Simulation summary

Crystal; Case; Method; Remark; ¹¹⁵In quadrupolar coupling constant C_Q [MHz]
amorphous InGaZnO4; "In atom (bonded to 6 O; 3.99 Å from the defect) at an O vacancy (charge 0; the missing O was bonded to 2 In and 2 Zn; nearest metals In at 1.4 Å, Zn at 1.8 Å, In at 2.4 Å, Zn at 2.8 Å and In at 3.8 Å)"; HSE06 on r2SCAN geometries; "such values missed their lab check, which had only other elements; a learned potential made the glass"; -184